Calculated properties

According to rVV10, an ultrathin sheet of MoSSe (P3m1) (1 monolayer) (remark: doubtful) has an IP of 5.4 eV.
According to DFT-PBEsol, the (110) surface of WGe2 (I4/mmm) (11.7 Å film) has a surface formation energy of 2.0 J m-2.
At the DFT-PBEsol level, alpha-yttrium trialuminide shows a theoretical band gap Eg of 0.0 eV.
According to hybrid DFT (HSE06), Ag replacing Na in AlNaCs2Cl6 (Fm-3m) (substitution level 1/4) has a theoretical max. energy gap near EF of 4.883 eV and a theoretical energy of the lowest unoccupied state relative to the highest occupied state of 4.883 eV.